{"formula": "amorphous Ga-Zn-O with Ga:Zn = 1:2", "case": "Ga atom (bonded to 4 O; 3.54 Å from the defect) at an O vacancy (charge 0; the missing O was bonded to 2 Ga and 2 Zn; nearest metals Ga at 1.6 Å, Ga at 1.7 Å, Zn at 2.6 Å, Zn at 2.8 Å and Zn at 3.3 Å)", "xc": "HSE06 on r2SCAN geometries", "remark": "such values missed their lab check; a learned potential made the glass; includes a lasting rearrangement of the glass", "C_Q (e²qQ/h) of ⁷¹Ga [MHz]": -24.7}